Calculated properties

When Ni2GeSi (P21/m) is calculated with DFT-LDA, the density of states within about 0.2 eV of the Fermi energy is 0.286 states/eV per atom.
We ran GGA-PBE on a sheet of 6R-TaS2 (R3m) (3 layers) and found that its density of states within about 0.2 eV of the Fermi energy is 0.615 states/eV per atom.
We ran GGA-PBEsol on the (11-20) surface of Mo3Ru3Co (R3m) (6.7 Å film) and found that its density of states within about 0.2 eV of the Fermi energy is 1.170 states/eV per atom, its DOS spin polarization near EF is -4.95 % and its largest local spin magnetic moment μ_spin is 1.044 μ_B.
We ran PW91 on the (100) surface of MoNi3 (Pmmn) (8.5 Å film) and found that its density of states within about 0.2 eV of the Fermi energy is 0.970 states/eV per atom.
We ran PBE+D3 on AuCd (P-6m2) and found that its density of states within about 0.2 eV of the Fermi energy is 0.324 states/eV per atom and its Fermi velocity averaged over the Fermi surface is 11.25 10⁵ m/s.
When the (0001) surface plane of hcp indium metal (15.8 Å thick) is calculated with r²SCAN, the density of states within about 0.2 eV of the Fermi energy is 0.466 states/eV per atom.
We ran RPBE on TaCu (R-3m) and found that its density of states within about 0.2 eV of the Fermi energy is 0.755 states/eV per atom and its Fermi velocity averaged over the Fermi surface is 5.461 10⁵ m/s.
When the (11-20) surface of Cu2SeBr (R3m) (5.8 Å film) is calculated with GGA-PBEsol, the density of states within about 0.2 eV of the Fermi energy is 1.010 states/eV per atom.